{"compound": "Pd₅AuIn₃", "space_group": "P6₃/mcm", "system": "Li_Pd center (14-fold site), 1 in 20", "method": "r²SCAN", "DOS near EF (about ±0.4 eV) [states/eV per atom]": 0.343}
{"compound": "(110)-oriented V₅MnFe₄ surface", "space_group": "P4/mmm", "system": "6.0 Å film", "method": "PBEsol", "⟨dNN⟩ [Å]": 2.378, "geometric slab thickness excluding atomic radii [Å]": 4.127, "min. internuclear distance [Å]": 2.290}
{"compound": "Mg₂ZrO₄", "space_group": "C2/m", "system": "neutral V_Zr center, 42-atom cell", "method": "PBEsol", "total magnetic moment per cell [μB]": 3.99, "maximum atom-resolved spin moment [μB]": 0.679}
{"compound": "Sn3GeSi6", "space_group": "Cm", "system": "P substituting for Si (site 3 of 6), 1 in 18", "method": "r2SCAN+D3(BJ)", "remark": "doubtful", "total magnetic moment per cell [μB]": 0.375, "maximum atom-resolved spin moment [μB]": 0.032}
{"compound": "(001)-oriented ScNiAl₂ surface", "space_group": "Cmcm", "system": "13.3 Å film", "method": "PBEsol", "workfunction [eV]": 4.04}
{"compound": "LaRh2PtB", "space_group": "P2/m", "system": "Hf substituting for La, 1 in 6", "method": "r2SCAN+SOC", "DOS near EF (about ±0.4 eV) [states/eV per atom]": 0.299}
{"compound": "Mg2TaN3", "space_group": "Cmc21", "method": "HSE06", "theoretical smallest direct gap [eV]": 4.391}
{"compound": "(0001)-oriented SnGe surface", "space_group": "P6₃/mmc", "system": "14.1 Å film, hydrogen-capped", "method": "r²SCAN", "E_surf with the bulk solid and H₂ molecules as reference states [J m⁻²]": 0.424}